Q: What does one-shot HSE06 on r2SCAN+rVV10 orbitals and geometries give for a free-standing (010) film of 8 cation layers cut from non-polar orthorhombic (Pbcn) HfO2 (indexed on a 4.9 × 5.7 × 5.2 Å cell, bare) (remark: not checked against measurements; the k-mesh can miss a band edge)?
A: The bulk-referenced electron affinity (average of the two surfaces) is 1.96 eV.

Task: estimate the one-shot HSE06 on r2SCAN+rVV10 orbitals and geometries result for a free-standing rutile (P42/mnm) GeO₂(110) slab with 4 cation layers (2×1 cell, with 2 × (O replaced by NH) on each face per 36 Å² cell) (remark: not checked against measurements; sensitive to the arrangement of H; the k-mesh can miss a band edge).
Answer: bulk-referenced electron affinity (average of the two surfaces) 3.63 eV

Task: estimate the r2SCAN+rVV10 result for a free-standing (011) slab of polar orthorhombic (Pca21) Hf₀.₅Zr₀.₅O₂ with 8 cation layers (polar axis c, Hf and Zr in alternate planes, with 1 HF taken up on each face per 37 Å² cell) (remark: not checked against measurements; it may have no barrier to the lower form; sensitive to the arrangement of H; only metastable; the k-mesh can miss a band edge).
Answer: electron affinity from the bulk CBM at the positive polar surface 2.44 eV and bulk-based EA of the negatively polarized surface 4.38 eV

Task: estimate the one-shot HSE06 on r2SCAN+rVV10 orbitals and geometries result for a free-standing (101) slab of polar orthorhombic (Pca21) ZrO₂ with 8 cation layers (polar axis c, bare) (remark: not checked against measurements; it may have no barrier to the lower form; only metastable; the k-mesh can miss a band edge).
Answer: electron affinity from the bulk CBM at the positive polar surface 1.09 eV and bulk-based EA of the negatively polarized surface 2.77 eV

Q: What does r2SCAN+rVV10 give for a free-standing (100) film of 12 cation layers cut from anatase (I41/amd) TiO2 (bare) (remark: not checked against measurements; the k-mesh can miss a band edge)?
A: The electron affinity (EA) from the bulk conduction band minimum, higher-vacuum-level face is 4.88 eV and the bulk-referenced electron affinity (lower-vacuum-level side) is 4.85 eV.

Q: What does one-shot HSE06 on r2SCAN+rVV10 orbitals and geometries give for c-CeO₂(111) (fluorite, Fm-3m, free-standing slab, 5 cation layers) (with 5 H2O taken up on each face per 51 Å² cell) (remark: not checked against measurements; some molecules are loosely bound and turn easily; sensitive to the arrangement of H; one-shot gaps come out too wide in this compound; the k-mesh can miss a band edge)?
A: The average electron affinity (EA) of the top and bottom surfaces is 2.37 eV and the calculated VBM–CBM gap (counting any surface states) is 4.43 eV.

Q: What does r2SCAN+rVV10 give for a free-standing (110) film of 16 cation layers cut from rock salt (Fm-3m) GaN (bare) (remark: not checked against measurements; the k-mesh can miss a band edge)?
A: The bulk-referenced electron affinity (average of the two surfaces) is 4.56 eV.

Task: estimate the HSE06 on r2SCAN+rVV10 geometries result for a substrate-free film of 10 cation planes cut parallel to (110) from a halite-type MgO crystal (Fm-3m) (at -2% biaxial strain, bare) (remark: not checked against measurements; the k-mesh can miss a band edge).
Answer: bulk-referenced electron affinity (average of the two surfaces) -0.63 eV

Q: What does r2SCAN+rVV10 give for a free-standing β-Ga₂O₃ (100) slab (C2/m phase) with 2 cation layers (indexed on a 12.2 × 3.0 × 5.8 Å cell, bare) (remark: not checked against measurements; the k-mesh can miss a band edge)?
A: The bulk-referenced electron affinity (average of the two surfaces) is 4.46 eV.